{"formula": "YP5", "sg": "P21/m", "case": "(10-1) surface", "xc": "DFT (r2SCAN)", "γ_surf [J m⁻²]": 0.79}
{"formula": "(211)-oriented orthorhombic GdCrB4 surface", "sg": "Pbam, No. 55", "xc": "r2SCAN+rVV10", "γ_surf [J m⁻²]": 2.78}
{"formula": "(10-13)-oriented beta′-Mg9Si5 surface", "xc": "DFT (r2SCAN)", "γ_surf [J m⁻²]": 0.92}
{"formula": "(110)-oriented tetragonal RhPt3 surface", "sg": "I4/mmm, No. 139", "xc": "DFT (r2SCAN)", "γ_surf [J m⁻²]": 2.10}
{"formula": "(11-20)-oriented rhombohedral Fe6CoGe surface", "sg": "R-3m, No. 166", "xc": "DFT (r2SCAN)", "γ_surf [J m⁻²]": 2.17}
{"formula": "(100)-oriented orthorhombic Hf3Cr2Ga6 surface", "sg": "Pmmn, No. 59", "xc": "DFT (r2SCAN)", "γ_surf [J m⁻²]": 1.74}
{"formula": "(010)-oriented monoclinic ZnBe2Te3 surface", "sg": "Cc, No. 9", "xc": "DFT (r2SCAN)", "γ_surf [J m⁻²]": 0.38}
{"formula": "(023)-oriented orthorhombic Dy4HgS2 surface", "sg": "Cmcm, No. 63", "xc": "DFT (r2SCAN)", "γ_surf [J m⁻²]": 1.04}
{"formula": "(11-20)-oriented trigonal Al2IrO6 surface", "sg": "P321, No. 150", "xc": "DFT (r2SCAN)", "γ_surf [J m⁻²]": 1.44}
{"formula": "(0001)-oriented hexagonal InTi4N3 surface", "sg": "P63/mmc, No. 194", "xc": "DFT (r2SCAN)", "γ_surf [J m⁻²]": 1.78}
{"formula": "Ir3Zn2Si", "sg": "P-3m1", "case": "(10-12) surface", "xc": "DFT (r2SCAN)", "γ_surf [J m⁻²]": 1.87}
{"formula": "TbPt3Zn2", "sg": "P63/mmc", "case": "(0001) surface", "xc": "DFT (r2SCAN)", "γ_surf [J m⁻²]": 1.41}